Crystal	Symmetry	System	Functional	Net magnetic moment [μB/atom]	measured
SrTi₂HfO₆	Imm2, No. 44	-	GGA-PBEsol	0.20	-
MnCoPd₂	Pmmm, No. 47	uniaxial [001] strain of -0.5%	GGA-PBE	1.58	-
Rb₄CuPBr₃	P6̄m2, No. 187	under 1 GPa pressure	GGA-PBE	0.01	-
TiYO₃	P3m1, No. 156	under 5 GPa pressure	GGA-PBE	0.20	TiYO3 (phase not stated) at ambient pressure: saturation moment per atom 0.168 μB (single crystal, 4.2 K)
Cr3NiBi4	P-3m1	-	LAK	1.35	-
Fe₂CoPd₂Ni₃	Pmm2, No. 25	-	r²SCAN	1.39	-
RuWCN	Pmm2, No. 25	-	GGA-PBE	0.09	-
GdPt₄Ge₁₂	Im3̄, No. 204	-	PBE+U	0.42	-
Pb₂CuTeO₆	I4/m, No. 87	-	GGA-PBE	0.10	-
Ti8BiO7	Cmmm	+1.2% biaxial strain in the (001) plane	GGA-PBE	0.04	-
LaMnCuGe₂	I4̄m2, No. 119	-	LDA	0.72	-
MnTe	P63/mmc	+2.4% biaxial strain in the (0001) plane	GGA-PBE	1.20	-
Fe4Co2PtNi	Amm2	-1.2% uniaxial strain along [100]	GGA-PBE	1.91	-
TiPbCSn	Pmm2, No. 25	-	GGA-PBE	0.40	-
MgCo₃Ni₃Sn₆	Cmm2, No. 35	-	GGA-PBEsol	0.08	-
D019 MoCo₃	P6₃/mmc, No. 194	-	r²SCAN	0.49	-